{"formula": "orthorhombic CaAg4Si2", "sg": "Cmmm", "xc": "DFT-r2SCAN", "NN Si–Si separation [Å]": 2.30, "distance between the nearest silver and silicon atoms [Å]": 2.55, "distance between the nearest calcium and silicon atoms [Å]": 3.24}
{"formula": "trigonal ZnMnF6", "sg": "P-31c", "xc": "r2SCAN+U", "distance between the nearest manganese and fluorine atoms [Å]": 1.81, "distance between the nearest zinc and fluorine atoms [Å]": 2.02}
{"formula": "orthorhombic Cu3SiS4", "sg": "Pmn2_1", "xc": "DFT-r2SCAN", "distance between the nearest silicon and sulfur atoms [Å]": 2.15, "distance between the nearest copper and sulfur atoms [Å]": 2.26}
{"formula": "rhombohedral BaMg2Ag", "sg": "R3m", "xc": "DFT-r2SCAN", "distance between the nearest magnesium and silver atoms [Å]": 2.85, "NN Mg–Mg separation [Å]": 2.99, "distance between the nearest barium and silver atoms [Å]": 3.38}
{"formula": "rhombohedral Na8SnSi6O18", "sg": "R-3m", "xc": "DFT-r2SCAN", "distance between the nearest silicon and oxygen atoms [Å]": 1.58, "distance between the nearest tin and oxygen atoms [Å]": 2.05, "distance between the nearest sodium and oxygen atoms [Å]": 2.25}
{"formula": "monoclinic nickel diselenite (NiSe2O5)", "sg": "C2/c", "xc": "r2SCAN+U+rVV10", "distance between the nearest selenium and oxygen atoms [Å]": 1.66, "distance between the nearest nickel and oxygen atoms [Å]": 1.97}
{"formula": "monoclinic C12H8CuN4O2", "sg": "P2_1", "xc": "r2SCAN+rVV10", "distance between the nearest carbon and hydrogen atoms [Å]": 1.08, "NN N–N separation [Å]": 1.14, "distance between the nearest carbon and oxygen atoms [Å]": 1.26, "distance between the nearest carbon and nitrogen atoms [Å]": 1.33, "NN C–C separation [Å]": 1.38, "distance between the nearest copper and oxygen atoms [Å]": 1.95}
{"formula": "triclinic MgS2O6·6H2O", "sg": "P-1", "xc": "r2SCAN+rVV10", "distance between the nearest hydrogen and oxygen atoms [Å]": 0.97, "distance between the nearest sulfur and oxygen atoms [Å]": 1.46, "distance between the nearest magnesium and oxygen atoms [Å]": 2.05}
{"formula": "Hf4CoGe", "sg": "I422", "xc": "DFT-r2SCAN", "distance between the nearest cobalt and germanium atoms [Å]": 2.69, "distance between the nearest hafnium and germanium atoms [Å]": 2.77}
{"formula": "monoclinic LiGaSeS", "sg": "Cc", "xc": "DFT-r2SCAN", "distance between the nearest gallium and sulfur atoms [Å]": 2.29, "distance between the nearest gallium and selenium atoms [Å]": 2.40, "distance between the nearest lithium and sulfur atoms [Å]": 2.43}
{"formula": "NaSc(SO4)2", "sg": "C2/m", "xc": "DFT-r2SCAN", "distance between the nearest sulfur and oxygen atoms [Å]": 1.44, "distance between the nearest scandium and oxygen atoms [Å]": 2.05, "distance between the nearest sodium and oxygen atoms [Å]": 2.37}
{"formula": "triclinic K2AgNp2Se6", "sg": "P-1", "xc": "r2SCAN+rVV10", "distance between the nearest silver and selenium atoms [Å]": 2.74, "distance between the nearest neptunium and selenium atoms [Å]": 2.78, "distance between the nearest potassium and selenium atoms [Å]": 3.23}
{"formula": "monoclinic NdMo2SbO9", "sg": "C2/c", "xc": "DFT-r2SCAN", "distance between the nearest molybdenum and oxygen atoms [Å]": 1.74, "distance between the nearest antimony and oxygen atoms [Å]": 1.99, "distance between the nearest neodymium and oxygen atoms [Å]": 2.41}
{"formula": "monoclinic Ca2ScZrO6", "sg": "P2_1/c", "xc": "DFT-r2SCAN", "distance between the nearest zirconium and oxygen atoms [Å]": 2.08, "distance between the nearest scandium and oxygen atoms [Å]": 2.10, "distance between the nearest calcium and oxygen atoms [Å]": 2.32}
{"formula": "monoclinic Rb5NpO6", "sg": "C2/m", "xc": "DFT-r2SCAN", "distance between the nearest neptunium and oxygen atoms [Å]": 2.03, "distance between the nearest rubidium and oxygen atoms [Å]": 2.78}
{"formula": "orthorhombic BaCa3", "sg": "Pmmm", "xc": "DFT-r2SCAN", "NN Ca–Ca separation [Å]": 3.89, "distance between the nearest barium and calcium atoms [Å]": 4.13}
{"formula": "Sr2Au3Sn", "sg": "Imm2", "xc": "DFT-r2SCAN", "distance between the nearest gold and tin atoms [Å]": 2.64, "NN Au–Au separation [Å]": 2.71, "distance between the nearest strontium and gold atoms [Å]": 3.33}
{"formula": "rhombohedral PbSn3Br8", "sg": "R-3m", "xc": "r2SCAN+rVV10", "distance between the nearest tin and bromine atoms [Å]": 2.99, "distance between the nearest lead and bromine atoms [Å]": 3.04}
{"formula": "RbCaPbF7", "sg": "Cmcm", "xc": "DFT-r2SCAN", "distance between the nearest lead and fluorine atoms [Å]": 2.08, "distance between the nearest calcium and fluorine atoms [Å]": 2.24, "distance between the nearest rubidium and fluorine atoms [Å]": 2.98}
{"formula": "rhombohedral Hf2AsS2", "sg": "R-3m", "xc": "r2SCAN+rVV10", "distance between the nearest hafnium and sulfur atoms [Å]": 2.54, "distance between the nearest hafnium and arsenic atoms [Å]": 2.69}
{"formula": "monoclinic BaNi3Sb2", "sg": "C2/m", "xc": "DFT-r2SCAN", "NN Ni–Ni separation [Å]": 2.29, "distance between the nearest nickel and antimony atoms [Å]": 2.44, "distance between the nearest barium and antimony atoms [Å]": 3.49}
{"formula": "tetragonal TiNiPtZn", "sg": "I-4m2", "xc": "DFT-r2SCAN", "distance between the nearest nickel and zinc atoms [Å]": 2.65, "distance between the nearest titanium and nickel atoms [Å]": 2.65, "distance between the nearest titanium and platinum atoms [Å]": 2.65}
{"formula": "monoclinic Y2Hf4Al3C3", "sg": "C2/c", "xc": "DFT-r2SCAN", "distance between the nearest hafnium and carbon atoms [Å]": 2.24, "distance between the nearest yttrium and carbon atoms [Å]": 2.53, "NN Al–Al separation [Å]": 2.90}
{"formula": "rhombohedral Rb3K3ZnF8", "sg": "R-3m", "xc": "DFT-r2SCAN", "distance between the nearest zinc and fluorine atoms [Å]": 2.08, "distance between the nearest potassium and fluorine atoms [Å]": 2.61, "distance between the nearest rubidium and fluorine atoms [Å]": 2.74}